{"compound": "W3SeS5", "system": "2D sheet", "method": "SCAN", "remark": "doubtful: the cell and its end members may not have kept one structure", "alloy formation energy referenced to the corresponding WS2 and WSe2 sheets [meV atom⁻¹]": 0.162}